Formula  Symmetry  Method  Remark  Energy difference ΔE with respect to the I4/mmm arrangement having 100% dissimilar-atom pairs [meV atom⁻¹]
CoNiAgAl₃  P4mm, No. 99  TM  doubtful: it includes the strain energy of another functional's geometry  -23.09